{"formula": "TaNbC2", "sg": "#123", "case": "uniaxial strain ∥ [110]: +1.5%, transverse dimensions constant", "xc": "r²SCAN", "density of states within about 0.2 eV of the Fermi level [states/eV per atom]": 0.328, "mean Fermi velocity [10⁵ m/s]": 8.877, "energy relative to the unstrained cell [meV/atom]": 4.448, "uniaxial stress, positive in tension [GPa]": 8.741}
{"formula": "LaAgBiSb", "sg": "#129", "xc": "PBE", "density of states within about 0.2 eV of the Fermi level [states/eV per atom]": 0.279, "shear modulus (Hill average) [GPa]": 30.18, "Young's modulus (Hill average) [GPa]": 77.13, "elastic constant C11 [GPa]": 102.9, "elastic constant C12 [GPa]": 45.91, "elastic constant C13 [GPa]": 42.09}
{"formula": "Zr3CrN4", "sg": "#221", "xc": "PBEsol", "density of states within about 0.2 eV of the Fermi level [states/eV per atom]": 0.348, "spin polarisation near the Fermi level [%]": 8.69, "largest spin moment on one atom [μB]": 2.898}
{"formula": "GaAl", "sg": "#166", "case": "shear strain of +3% between the [1-100] and [0001] directions", "xc": "LDA", "density of states within about 0.2 eV of the Fermi level [states/eV per atom]": 0.395, "mean Fermi velocity [10⁵ m/s]": 14.27, "energy relative to the unstrained cell [meV/atom]": -0.015, "shear stress [GPa]": 0.043}
{"formula": "Mg2ZnSn2", "sg": "P2/c", "xc": "r²SCAN", "remark": "doubtful", "density of states within about 0.2 eV of the Fermi level [states/eV per atom]": 0.351}
{"formula": "PbGe7", "sg": "#25", "xc": "PBE", "density of states within about 0.2 eV of the Fermi level [states/eV per atom]": 0.093}
{"formula": "PdNiGe2", "sg": "#31", "xc": "r²SCAN", "density of states within about 0.2 eV of the Fermi level [states/eV per atom]": 0.276}
{"formula": "Hf2TiNiSi4", "sg": "#6", "xc": "r2SCAN+rVV10", "density of states within about 0.2 eV of the Fermi level [states/eV per atom]": 0.467}
{"formula": "Fe5Pd2PtNi2", "sg": "#99", "xc": "rSCAN", "density of states within about 0.2 eV of the Fermi level [states/eV per atom]": 0.686, "spin polarisation near the Fermi level [%]": -60.40, "largest spin moment on one atom [μB]": 3.165}
{"formula": "NbHg6", "sg": "#225", "case": "cell parameters taken from CrHg6", "xc": "PBEsol", "density of states within about 0.2 eV of the Fermi level [states/eV per atom]": 0.894}
{"formula": "Li2CuBi", "sg": "#225", "xc": "RPBE", "density of states within about 0.2 eV of the Fermi level [states/eV per atom]": 0.364, "mean Fermi velocity [10⁵ m/s]": 6.733}
{"formula": "TiNbGe4", "sg": "#22", "xc": "revPBE", "density of states within about 0.2 eV of the Fermi level [states/eV per atom]": 0.375}
{"formula": "orthorhombic PtSi", "sg": "Pnma", "case": "+1% biaxial strain in the (001) plane", "xc": "PBEsol", "density of states within about 0.2 eV of the Fermi level [states/eV per atom]": 0.229, "energy relative to the unstrained cell [meV/atom]": 2.595, "mean in-plane stress, positive in tension [GPa]": 2.792}
{"formula": "AgAuAl", "sg": "#160", "case": "cell parameters taken from AgCuAl", "xc": "PBE", "density of states within about 0.2 eV of the Fermi level [states/eV per atom]": 0.263, "mean Fermi velocity [10⁵ m/s]": 9.683}
{"formula": "MoN", "sg": "#186", "case": "pressurized to 8 GPa", "xc": "r2SCAN+SOC", "density of states within about 0.2 eV of the Fermi level [states/eV per atom]": 0.661, "mean Fermi velocity [10⁵ m/s]": 3.892}
{"formula": "rock-salt HfN", "sg": "Fm-3m", "xc": "PBE", "density of states within about 0.2 eV of the Fermi level [states/eV per atom]": 0.308, "mean Fermi velocity [10⁵ m/s]": 10.74, "shear modulus (Hill average) [GPa]": 162.6, "Young's modulus (Hill average) [GPa]": 406.2, "elastic constant C11 [GPa]": 584.8, "elastic constant C12 [GPa]": 112.2, "lab value": "shear modulus 174 GPa (rock salt), Young's modulus 498 GPa (rock salt, orientation average from single-crystal elastic constants), C11 679 GPa (rock salt), C12 119 GPa (rock salt)"}